{"formula": "InCrO2", "sg": "R-3m", "case": "(11-20) surface, 9.0 Å film", "xc": "MVS", "computed E_gap [eV]": 0.45}
{"formula": "tetragonal Ga₂MgZr", "sg": "#123", "case": "neutral antisite zirconium on the magnesium sublattice, supercell of 32 atoms", "xc": "r²SCAN", "mean outward relaxation of the nearest neighbours around the defect [angstrom]": 0.017, "maximum atomic displacement in the host lattice [angstrom]": 0.042}
{"formula": "MoCo2Al", "sg": "P4/mmm", "case": "(110) surface, 5.7 Å film", "xc": "LDA", "density of states within about 0.2 eV of the Fermi energy [states/eV per atom]": 1.026}
{"formula": "orthorhombic AuLaS₂", "sg": "#51", "case": "(001) face, 5.8 Å thick", "xc": "HSE06", "computed Eg^dir [eV]": 1.857}
{"formula": "orthorhombic AsBa₂BiHg", "sg": "#36", "case": "(110) face, 9.2 Å thick", "xc": "LDA", "computed E_gap [eV]": 0.55}
{"formula": "cubic AlCuPtTi", "sg": "#216", "case": "(110) face, 6.5 Å thick", "xc": "PBEsol", "density of states within about 0.2 eV of the Fermi energy [states/eV per atom]": 0.761}
{"formula": "tetragonal Al₄LaNb₂", "sg": "#139", "xc": "PET-MAD-S 1.6 (machine-learned potential)", "modulus of rigidity (Hill average) [GPa]": 55.72, "Young's modulus E in the Hill approximation [GPa]": 140.0, "elastic tensor component C11 [GPa]": 181.7, "elastic tensor component C12 [GPa]": 57.81, "elastic tensor component C13 [GPa]": 62.99, "elastic tensor component C33 [GPa]": 138.2}
{"formula": "monoclinic Ag₂Ca₄Sr", "sg": "#11", "case": "neutral calcium vacancy (3-fold site), vs. pure elements, 28 atoms/cell", "xc": "PBEsol", "formation energy E_f [eV]": 1.38}